| crystal | symmetry | theory | band center of the strongest IR absorption [cm-1] | integrated IR intensity (strongest peak) [km/mol] | total IR intensity [km/mol] | wavenumber of the highest-lying longitudinal polar phonon [cm-1] | expt. |
|---|---|---|---|---|---|---|---|
| monoclinic MnS4Sb2 | - | r2SCAN+rVV10 and PBEsol+U | 140 | 971 | 4384 | 335 | - |
| GeLiNbO5 | Pnma | r2SCAN | 692 | 2072 | 8469 | 980 | - |
| Ba4MgN6Si2 | Fddd | r2SCAN | 808 | 2916 | 13871 | 885 | - |
| BiLaO3 | C2/c | r2SCAN | 367 | 611 | 4138 | 602 | - |
| alpha-cobalt dicyanamide | - | r2SCAN and HSE06 | 2257 | 4587 | 6608 | 2340 | - |
| CaAgF4 | I4/mcm | r2SCAN and HSE06 | 298 | 517 | 1535 | 504 | - |
| HoTe2Tl | R-3m | r2SCAN+rVV10 and r2SCAN | 106 | 502 | 752 | 161 | - |
| F10MnSr4 | I4/m | r2SCAN+U and HSE06 | 210 | 1256 | 3324 | 402 | - |
| MgMnZrS4 | Imma | r2SCAN+U and PBEsol+U | 171 | 1263 | 4461 | 390 | - |
| F8Na2U | I4/mmm | r2SCAN | 452 | 955 | 2273 | 551 | - |
| MgFe(SeO4)2 | I-4m2 | r2SCAN+U and HSE06 | 839 | 2321 | 5866 | 965 | - |
| Be2(BO3)F | R-3c | r2SCAN | 1312 | 2027 | 5457 | 1460 | - |
| InLa3MnS7 | P63 | r2SCAN and HSE06 | 181 | 1152 | 6031 | 371 | - |
| FeIn2AlO6 | R3 | r2SCAN+U and HSE06 | 480 | 2160 | 8464 | 701 | - |
| PuBr3-type dysprosium chloride | - | r2SCAN+rVV10 and r2SCAN | 164 | 264 | 642 | 284 | - |
| double perovskite cesium sodium iron chloride | - | r2SCAN+U+rVV10 and HSE06 | 265 | 997 | 1670 | 309 | - |
| NaCl-type thulium nitride | - | r2SCAN | 197 | 4200 | 4200 | 556 | - |
| CaN4WZn2 | Pmn21 | r2SCAN | 743 | 2034 | 8372 | 914 | - |
| Bi2O2Sr5 | P4/mmm | r2SCAN+rVV10 and r2SCAN | 213 | 2789 | 4378 | 364 | - |
| Ba2MoN4Zn | Pmmn | r2SCAN | 622 | 2724 | 8655 | 924 | - |
| bismuth tantalate (BiTaO4) | Pnc2 | r2SCAN | 483 | 1855 | 8925 | 759 | - |
| As2NaO7Sc | C2 | r2SCAN | 851 | 1517 | 8128 | 974 | - |
| Fe2InO6Sn | P1 | r2SCAN+U and HSE06 | 269 | 1002 | 7817 | 670 | - |
| rhombohedral tricalcium silicate | - | r2SCAN | 919 | 1206 | 5943 | 1038 | - |
| natisite-type lithium vanadyl silicate | - | r2SCAN+U and HSE06 | 895 | 2553 | 6759 | 1064 | - |
| Sr3SmRhO6 | R-3c | r2SCAN | 472 | 1797 | 6611 | 585 | - |
| 27R-silicon carbide | R3m | r2SCAN | 800 | 1677 | 2591 | 978 | SiC (zincblende, F-43m): zone-centre LO phonon = 962 cm⁻¹ (298 K) |
| AuO2Rb | Cmcm | r2SCAN | 550 | 1210 | 1572 | 673 | - |
| vanadium monoselenide (VSe) | P63/mmc | r2SCAN and HSE06 | 204 | 108 | 205 | 274 | - |
| ClErS | Pmmn | r2SCAN+rVV10 and r2SCAN | 250 | 468 | 985 | 358 | - |
| NdScO3 | Pnma | r2SCAN | 334 | 756 | 5347 | 663 | - |
| CaO4Ru | Pbcn | r2SCAN and HSE06 | 624 | 1053 | 4886 | 835 | - |